First-principles data

We ran rev-vdW-DF2 on a sheet of SrPbPI (two layers, parallel, Pb over Sr) (remark: doubtful) and found that its work function is 6.20 eV.

When a two-dimensional (2D) nanosheet of C (parallel-stacked bilayer with C in the hollow position) is calculated with revTPSS (remark: doubtful), the work function is 4.20 eV.